When HfCl4 adsorbed on a full inhibitor layer of butanethiol (bound by BuSH → C4H9S* + ½ H2; 5.7 per nm²) on bare iridium(111) (slab cell with a surface area of 1.59 nm²) is calculated with r2SCAN+rVV10, the shortest distance from the molecule's Hf to an inhibitor's H is 2.82 Å, the height of the precursor's Hf above the undisturbed layer's top heavy atom is 2.9 Å and the net Bader charge of the adsorbed molecule is 0.00 e. We ran r2SCAN+rVV10 on tetrakis(dimethylamido)hafnium adsorbed on a full inhibitor layer of butanethiol (bound by BuSH + OH* → C4H9S* + H2O; 4.1 per nm²) on OH-terminated a-MoO3 (4.1 OH/nm²) as a model for molybdenum native oxide (slab cell with a surface area of 1.46 nm²) (remark: one patch of a glass that a learned potential made) and found that its shortest distance from the molecule's Hf to an inhibitor's H is 3.14 Å, its height of the precursor's Hf above the undisturbed layer's top heavy atom is 0.4 Å and its net Bader charge of the adsorbed molecule is 0.06 e. We ran r2SCAN+rVV10 on HfCl4 adsorbed on a full inhibitor layer of 1-hexene (bound by BuCHCH2 → C6H11* + ½ H2; 4.4 per nm²), less one molecule per cell, on bare Ru(0001) (1.57 nm² cell) (remark: it binds more strongly between the inhibitors) and found that its shortest distance from the molecule's Hf to an inhibitor's H is 3.07 Å, its height of the precursor's Hf above the undisturbed layer's top heavy atom is -1.6 Å and its net Bader charge of the adsorbed molecule is -0.02 e. We ran r2SCAN+rVV10 on tetrakis(dimethylamido)hafnium adsorbed on a full inhibitor layer of benzoic acid (bound by PhCOOH + NH2* → C7H5O2* + NH3; 4.3 per nm²) on amorphous Si3N4 with 4.3 NH2 and 4.3 NH per nm² (1.16 nm² cell) (remark: one patch of a glass that a learned potential made; the slab has a lower form) and found that its shortest distance from the molecule's Hf to an inhibitor's H is 3.27 Å, its height of the precursor's Hf above the undisturbed layer's top heavy atom is 2.8 Å and its net Bader charge of the adsorbed molecule is 0.02 e. When tetrakis(dimethylamido)hafnium adsorbed on a full inhibitor layer of aniline (bound by aniline + OH* → C6H6N* + H2O; 4.6 per nm²), less one molecule per cell, on hydroxylated m-HfO2(-111) (2.3 terminal OH/nm², 2.3 bridging OH/nm²) (slab cell with a surface area of 1.31 nm²) is calculated with r2SCAN+rVV10, the shortest distance from the molecule's Hf to an inhibitor's H is 3.07 Å, the height of the precursor's Hf above the undisturbed layer's top heavy atom is 2.9 Å and the net Bader charge of the adsorbed molecule is 0.00 e. We ran r2SCAN+rVV10 on tetrakis(dimethylamido)hafnium adsorbed on a full inhibitor layer of octylphosphonic acid (bound by OctPO3H2 + OH* → PC8H18O3* + H2O; 4.1 per nm²) on amorphous SiO2 with 4.1×10¹⁴ OH/cm² (slab cell with a surface area of 1.45 nm²) (remark: one patch of a glass that a learned potential made; the slab has a lower form) and found that its shortest distance from the molecule's Hf to an inhibitor's H is 3.14 Å, its height of the precursor's Hf above the undisturbed layer's top heavy atom is 0.6 Å and its net Bader charge of the adsorbed molecule is 0.02 e. We ran r2SCAN+rVV10 on HfCl4 adsorbed on a full inhibitor layer of acetone (bound by acetone → C3H5O* + ½ H2; 4.7 per nm²) on bare tungsten(110) (slab cell with a surface area of 1.48 nm²) (remark: the adsorbed precursor has a lower state, perhaps behind a barrier) and found that its shortest distance from the molecule's Hf to an inhibitor's H is 3.31 Å, its height of the precursor's Hf above the undisturbed layer's top heavy atom is 2.2 Å and its net Bader charge of the adsorbed molecule is -0.01 e. We ran r2SCAN+rVV10 on tetrakis(dimethylamido)hafnium adsorbed on a full inhibitor layer of butylphosphonic acid (bound by BuPO3H2 → PC4H10O3* + ½ H2; 5.4 per nm²), less one molecule per cell, on bare cobalt(0001) (slab cell with a surface area of 1.47 nm²) and found that its shortest distance from the molecule's Hf to an inhibitor's H is 3.22 Å, its height of the precursor's Hf above the undisturbed layer's top heavy atom is 2.5 Å and its net Bader charge of the adsorbed molecule is 0.02 e.